r²SCAN predicts that rhombohedral Cd4ZnO5 (R3m, No. 160) has an E_onset (α = 10 μm⁻¹) of 1.831 eV, a spectral reflectance at 589 nm of 13.73 %, a RI at 589 nm of 2.000, an extinction coefficient at 589 nm of 0.522, a RI at 193 nm of 1.814 and an extinction coefficient at 193 nm of 0.574.